DFT results

We ran r²SCAN+rVV10 on a loss peak (mostly the O-H stretch of weakly hydrogen-bonded OH bonded to Si) in the infrared difference spectrum (after less before, reacting groups only, field normal to the surface, 20 cm-1 line width) of the step O-SiMe3* + MoO2Cl2 → O-MoO2Cl* + SiMe3Cl (earlier: SiMe3(NMe2) binds at O-H and loses NMe2 as HNMe2) on (101)-oriented alpha-cristobalite SiO2 with 4.9 Q3 Si-OH surface sites per nm² (1.6 nm² cell) (remark: not checked against measurements; the product may have lower forms) and found that its loss of infrared intensity per cell, expressed as that of a single line of equal height is 15 km/mol. We ran HSE06 on r²SCAN geometries on an O atom (of a hydroxyl; neighbours In at 2.19 Å (which has 6 O), In at 2.23 Å (5 O), In at 2.23 Å (5 O); H at 0.986 Å; 0.99 Å from the defect) at interstitial H (charge +1; as a hydroxyl; nearest metals Zn at 2.3 Å, In at 2.6 Å, In at 2.7 Å, In at 2.7 Å and In at 2.8 Å) in amorphous ternary oxide containing indium and zinc in a mole ratio of 2 to 1 (remark: such values missed their lab check; a learned potential made the glass; the structure isn't a minimum in HSE06) and found that its C_Q(¹⁷O) is -5.17 MHz and its η (EFG) is 0.62. We ran r²SCAN+rVV10 on Mg/Si co-substituted wurtzite GaN with cation-site fractions of 8.33% Mg and 8.33% Si ((0001) film at +2% biaxial strain, one quasi-random Ga40Mg4Si4N48 cell) and found that its mean basal-plane Born effective charge of Ga (⊥ c) is 2.67 e, its Z*_33(Ga), mean, with axis 3 along c is 2.78 e, its mean basal-plane Born effective charge of Mg (⊥ c) is 1.85 e, its Z*_33(Mg), mean, with axis 3 along c is 2.01 e, its mean basal-plane Born effective charge of Si (⊥ c) is 3.18 e and its Z*_33(Si), mean, with axis 3 along c is 3.17 e. When B on Al's site next to Y on Al's site in wurtzite AlN in P63mc (charge +1, spin 1/2, about Cs symmetry, nucleus: Al with 4 N at 1.85 to 1.91 Å, 1.91 Å from the atom with the most spin, mean of 2 alike) is calculated with PBEsol on HSE06 geometries, the integrated spin magnetization in the atom's Voronoi volume is 0.002 electrons.